{"compound": "NaAgPdSe2", "space_group": "Cmc2_1", "method": "r²SCAN+rVV10", "cell volume per atom [A^3/atom]": 20.4}
{"compound": "CoMnO2(BO3)", "space_group": "C2", "method": "r²SCAN+U", "cell volume per atom [A^3/atom]": 8.4}
{"compound": "AcSbS3", "space_group": "I4/mcm", "method": "r²SCAN+rVV10", "cell volume per atom [A^3/atom]": 25.8}
{"compound": "Ag3InGeO5", "space_group": "Cm", "method": "r²SCAN", "cell volume per atom [A^3/atom]": 13.4}
{"compound": "La2SiO4", "space_group": "P1", "method": "r²SCAN", "cell volume per atom [A^3/atom]": 16.4}
{"compound": "Sr3NiZn2Sb4", "space_group": "Cm", "method": "r²SCAN", "cell volume per atom [A^3/atom]": 27.2}
{"compound": "YNb3C3", "space_group": "P-3m1", "method": "r²SCAN", "cell volume per atom [A^3/atom]": 13.8}
{"compound": "SrMnGeO5", "space_group": "P2_12_12_1", "method": "r²SCAN+U", "cell volume per atom [A^3/atom]": 13.6}
{"compound": "SrSn2Se5", "space_group": "C2/m", "method": "r²SCAN", "cell volume per atom [A^3/atom]": 29.0}
{"compound": "LaAu3C3", "space_group": "Cm", "method": "r²SCAN", "cell volume per atom [A^3/atom]": 17.6}
{"compound": "Ir2VO7", "space_group": "P2_1/c", "method": "r²SCAN+rVV10", "cell volume per atom [A^3/atom]": 10.8}
{"compound": "AuTaO4", "space_group": "P2_1/c", "method": "r²SCAN", "cell volume per atom [A^3/atom]": 11.7}